First-principles data

In2S2Se (Cc)
functional: r2SCAN+SOC
mh* (harmonic average over directions): 0.698 m0

Fe₂LiIO₆ (R3)
functional: r2SCAN+rVV10
mh* (harmonic average over directions): 1.374 m0
largest single-site spin moment (m_max): 3.900 μB